Computed values

Compound & Case & Method & Remark & ΔE$_B$(Co 2p3/2) relative to the substrate line [eV] \\
\hline
pristine Co(0001) & surface Co atom (bonded to 9 Co, and to F of the adsorbate; level with the adsorbate-free surface's top heavy atom; one of 6 alike) beside reacted SF4 (split into F2S (on Co) and 2 × F (on Co)), adsorbed at an areal density of 1.19/nm² & RPBE ΔSCF on r²SCAN+rVV10 geometries & its lab check passed, but had no case like this; other products may be lower; about the mean of a spin-split line & -0.15 \\